Computed values

Calculations on AuPt3 in Pmmm, no. 47 (on the lattice of RhPt3) with rMS-RPBEl yield an average DOS within approximately ±0.2 eV of the Fermi level of 1.277 states/eV per atom and an avg. Fermi velocity vF of 3.517 10⁵ m/s.
With PBEsol, we obtain for Zr2TiNbN4 in P3m1 an average DOS within approximately ±0.2 eV of the Fermi level of 0.403 states/eV per atom, a GH of 153.1 GPa, a VRH Young's modulus of 389.4 GPa, an elastic stiffness c11 of 522.3 GPa, an elastic stiffness c12 of 160.0 GPa and an elastic stiffness c13 of 155.6 GPa.